Calculated properties

TS3, H3PO4-assisted Si-N hydrolysis of SiF3-N(CH3)2 (SiCN cluster), aq., 3 further explicit waters, etchant at 1 mol/L, associative path; at this point: Si-O breaks and 2 H transfers | B3LYP-D4/C-PCM | length of the Si–N bond to the leaving group: 1.877 Å | magnitude of the imaginary wavenumber: 53 cm-1
bilayer of GaSe-type Ga2SeTe (Te-Ga-Ga-Se from the bottom) on SnSe2 in AbC CaaC stacking, sites lettered from the bottom, anions in capitals, strained to a common lattice | rev-vdW-DF2 (remark: not checked against measurements; rough, as the gap is nearly or fully closed; sensitive to the choice of valence shells) | energy relative to AbC AbbA stacking: 96.30 meV per unit cell | van der Waals gap (distance between facing atomic planes): 3.954 Å
zinc-blende-type ZnS alloyed with Cd at a cation fraction of 16.7%, stress-free, one quasi-random Zn40Cd8S48 cell | HSE06 on r²SCAN+rVV10 geometries (remark: this method missed its lab check) | theoretical energy band gap (counting any defect levels): 3.12 eV
amorphous oxide with a metal composition of In:Ga:Zn = 2:3:1, In atom (neighbours O at 2.04, 2.12, 2.12, 2.19 and 2.19 Å; nearest metal Ga at 3.17 Å; 1.83 Å from the defect) at an O vacancy (charge +2; the missing O was bonded to 2 In and 2 Zn; nearest metals In at 1.8 Å, Zn at 2.0 Å, Zn at 2.3 Å, In at 3.0 Å and Ga at 3.3 Å) | r2SCAN meta-GGA (remark: such values missed their lab check, which had only other elements; a learned potential made the glass) | nuclear quadrupole interaction constant C_Q(¹¹⁵In): 270 MHz | quadrupolar asymmetry: 0.68